Calculated properties

C36 TaZn2; r2SCAN; imaginary part of the interband dielectric function at 3 eV 13; imaginary part of the interband dielectric function at 5 eV 8.8
NbNi6Cu [P-6m2]; r2SCAN; imaginary part of the interband dielectric function at 0.5 eV 131; imaginary part of the interband dielectric function at 0.75 eV 77; imaginary part of the interband dielectric function at 1 eV 54; imaginary part of the interband dielectric function at 1.25 eV 44; imaginary part of the interband dielectric function at 1.5 eV 39; imaginary part of the interband dielectric function at 2 eV 31
CCr2Si2Y [P4/mmm]; r2SCAN; imaginary part of the interband dielectric function at 3 eV 14; imaginary part of the interband dielectric function at 5 eV 11
Ag2BaInMg [I-4m2]; r2SCAN; imaginary part of the interband dielectric function at 3 eV 6.2; imaginary part of the interband dielectric function at 5 eV 3.7
AsPdTe4 [P2/m]; r2SCAN+rVV10; imaginary part of the interband dielectric function at 3 eV 20; imaginary part of the interband dielectric function at 5 eV 3.8
CuPtY2 [P2_1/m]; r2SCAN; imaginary part of the interband dielectric function at 0.5 eV 58; imaginary part of the interband dielectric function at 0.75 eV 56; imaginary part of the interband dielectric function at 1 eV 36; imaginary part of the interband dielectric function at 1.25 eV 28; imaginary part of the interband dielectric function at 1.5 eV 21; imaginary part of the interband dielectric function at 2 eV 10
tetragonal Ge3Nb5; r2SCAN; imaginary part of the interband dielectric function at 3 eV 17; imaginary part of the interband dielectric function at 5 eV 12
FeIr4Rh4 [I4/mmm]; r2SCAN; imaginary part of the interband dielectric function at 0.5 eV 253; imaginary part of the interband dielectric function at 0.75 eV 135; imaginary part of the interband dielectric function at 1 eV 100; imaginary part of the interband dielectric function at 1.25 eV 82; imaginary part of the interband dielectric function at 1.5 eV 58; imaginary part of the interband dielectric function at 2 eV 38
Mg3Pd12Zr [P4/mmm]; r2SCAN; imaginary part of the interband dielectric function at 3 eV 11; imaginary part of the interband dielectric function at 5 eV 5.7
AuRhZnZr [I-4m2]; r2SCAN; imaginary part of the interband dielectric function at 3 eV 23; imaginary part of the interband dielectric function at 5 eV 10
Au6MgSc5 [Immm]; r2SCAN; imaginary part of the interband dielectric function at 0.5 eV 91; imaginary part of the interband dielectric function at 0.75 eV 31; imaginary part of the interband dielectric function at 1 eV 16; imaginary part of the interband dielectric function at 1.25 eV 10; imaginary part of the interband dielectric function at 1.5 eV 7.4; imaginary part of the interband dielectric function at 2 eV 6.2
La2Cu2Al [C2/c]; r2SCAN; imaginary part of the interband dielectric function at 3 eV 7.8; imaginary part of the interband dielectric function at 5 eV 6.5
As3Cs2Mo3 [P-6m2]; r2SCAN+rVV10; imaginary part of the interband dielectric function at 3 eV 8.8; imaginary part of the interband dielectric function at 5 eV 8.6
Sc3YZn8 [P3m1]; r2SCAN; imaginary part of the interband dielectric function at 0.5 eV 96; imaginary part of the interband dielectric function at 0.75 eV 53; imaginary part of the interband dielectric function at 1 eV 34; imaginary part of the interband dielectric function at 1.25 eV 36; imaginary part of the interband dielectric function at 1.5 eV 24; imaginary part of the interband dielectric function at 2 eV 14
Ga6GeMg2 [Immm]; r2SCAN; imaginary part of the interband dielectric function at 3 eV 9.1; imaginary part of the interband dielectric function at 5 eV 1.7
Ag2PdY [Cmcm]; r2SCAN; imaginary part of the interband dielectric function at 0.5 eV 60; imaginary part of the interband dielectric function at 0.75 eV 42; imaginary part of the interband dielectric function at 1 eV 38; imaginary part of the interband dielectric function at 1.25 eV 28; imaginary part of the interband dielectric function at 1.5 eV 23; imaginary part of the interband dielectric function at 2 eV 11